According to r²SCAN, Zn2(BO3)(OH) (P21) has an O 2p PDOS per atom integrated over occupied states of 5.2 and a band center ε_2p − E_VBM of occupied O states of -3.10 eV. At the r²SCAN level, TmMgIn (P-62m) shows a Tm 5d PDOS per atom integrated over occupied states of 2.1, an occupied Tm 5d band centre relative to EF of -1.94 eV, an In 5s PDOS per atom integrated over occupied states of 1.3, an occupied In 5s band centre relative to EF of -6.12 eV, an In 5p PDOS per atom integrated over occupied states of 3.2 and an occupied In 5p band centre relative to EF of -2.13 eV. According to r²SCAN, Na2ZnS2 (P2_1/c) has a Zn 3d PDOS per atom integrated over occupied states of 10, a band center ε_3d − E_VBM of occupied Zn states of -5.95 eV, a S 3p PDOS per atom integrated over occupied states of 5.3 and a band center ε_3p − E_VBM of occupied S states of -1.49 eV. At the r2SCAN+rVV10 level, AgAlSe2 (P42/m) shows an Ag 4d PDOS per atom integrated over occupied states of 9.8, a band center ε_4d − E_VBM of occupied Ag states of -2.96 eV, an Al 3p PDOS per atom integrated over occupied states of 1.7, a Se 4p PDOS per atom integrated over occupied states of 4.6 and a band center ε_4p − E_VBM of occupied Se states of -2.35 eV. At the r2SCAN+U level, CeVO3 (P21/c) shows an O 2p PDOS per atom integrated over occupied states of 4.9 and a band center ε_2p − E_VBM of occupied O states of -4.70 eV. At the r²SCAN level, BaGaSbO5 (C2/c) shows a Sb 5s PDOS per atom integrated over occupied states of 0.7, a band center ε_5s − E_VBM of occupied Sb states of -7.98 eV, a Sb 5p PDOS per atom integrated over occupied states of 1.1, a band center ε_5p − E_VBM of occupied Sb states of -4.48 eV, an O 2p PDOS per atom integrated over occupied states of 5.1 and a band center ε_2p − E_VBM of occupied O states of -1.90 eV. At the r2SCAN+rVV10 level, ZnTeI (C2/m) shows a Zn 3d PDOS per atom integrated over occupied states of 10, a band center ε_3d − E_VBM of occupied Zn states of -6.92 eV, a Te 5s PDOS per atom integrated over occupied states of 1.9, a band center ε_5s − E_VBM of occupied Te states of -11.04 eV, a Te 5p PDOS per atom integrated over occupied states of 4.5 and a band center ε_5p − E_VBM of occupied Te states of -2.45 eV. At the r2SCAN+rVV10 level, AgAu2F8 (P-1) shows an Ag 4d PDOS per atom integrated over occupied states of 9.3, a band center ε_4d − E_VBM of occupied Ag states of -2.26 eV, an Au 5d PDOS per atom integrated over occupied states of 8.6, a band center ε_5d − E_VBM of occupied Au states of -2.96 eV, a F 2p PDOS per atom integrated over occupied states of 5.5 and a band center ε_2p − E_VBM of occupied F states of -3.29 eV.